one C dopant at a first-layer Rh lattice site of the Rh(111) slab (C shifts off the site during geometry optimization) was studied in r²SCAN+rVV10 on rescaled rev-vdW-DF2 geometries (remark: the same calculation in rev-vdW-DF2 missed its lab check on pure metals; the slab may have a lower magnetic state; metastable, as the impurity lies lower away from the site), where its substitution energy (C taken from gaseous CH4 minus 2 H2, Rh returned to solid Rh) equals 2.93 eV and its segregation energy (from the like site 4.3 Å deep, negative if this site is favored) equals -0.94 eV.